DFT results

Compound	Space group	Case	Method	Result
Fe3PdNi12	P4/mmm, no. 123	-	r²SCAN	elastic stiffness coefficient c13 166.2 GPa; elastic stiffness coefficient c33 287.5 GPa; elastic stiffness coefficient c44 134.3 GPa; largest atomic spin magnetic moment 3.211 μ_B; ν (Hill average) 0.295; longitudinal acoustic velocity (polycrystalline average) 6.087 km s⁻¹
K2HgSiSe4	I-42m, no. 121	keeping the K2HgGeSe4 lattice	r²SCAN	elastic stiffness coefficient c13 8.76 GPa; elastic stiffness coefficient c33 75.17 GPa; elastic stiffness coefficient c44 7.88 GPa; ν (Hill average) 0.281; longitudinal acoustic velocity (polycrystalline average) 2.905 km s⁻¹; transverse acoustic velocity vT in polycrystalline form 1.602 km s⁻¹